Simulation summary

r2SCAN+rVV10 predicts that the reaction Si2Cl6 → SiCl3* + SiCl3* (dissociative adsorption; SiCl3 = trichlorosilyl) on bare Cu2O(111) (periodic cell with a 1.24 nm² cross section) (remark: other bonds change too; charges from the smooth valence density) has a total Bader charge of the atoms that came from the gas (after the step, with any gaseous product gone) of 0.74 e. r2SCAN+rVV10 gives the reaction GeH4(g) → GeH3* + H* (dissociative adsorption; GeH3 goes to the In atom and H to the P atom) at the two atoms of one dimer (bare In and bare P) on clean InP(001)-2×4 with mixed dimers (2.77 nm² cell) (remark: charges from the smooth valence density) a combined Bader charge of the gas-phase-derived atoms at the saddle point of -0.18 e and a Bader charge summed over the atoms from the gas phase, adsorbed products of -0.64 e. r2SCAN+rVV10 gives the etch step SF4(g) → F (on 2 Zn) + SF3 (on 1 O) (SF4 breaking its S-F bond) on clean w-ZnO(10-10) (periodic slab with a lateral area of 1.34 nm²) (remark: charges from the smooth valence density) an overall Bader (AIM) charge on the atoms of gas-phase origin with the products adsorbed on the surface of -0.28 e. r2SCAN+rVV10 gives the etch step HF(g) → F (on 1 Ga) + H (on 1 O) (HF splitting its H-F bond, starting over Ga and O) on hydroxylated β-Ga2O3(010) slab with a terminal OH density of 5.8 nm⁻² and a bridging OH density of 5.8 nm⁻² (periodic slab with a lateral area of 1.37 nm²) (remark: charges from the smooth valence density) a total QTAIM charge of the gas-derived atoms at the transition state of -0.04 e and an overall Bader (AIM) charge on the atoms of gas-phase origin with the products adsorbed on the surface of -0.09 e.